First-principles data

At the r²SCAN level, a-In-Ge-O (In:Ge = 5:1) containing an H_i defect (155-atom sample no. 6) (remark: a learned potential made the glass; not checked against measurements) shows a mean O-site energy relative to the most stable form identified, over all O sites, +1 charge state of 0.81 eV and a σ$_{E}$ over all O sites, q = +1 of 0.39 eV.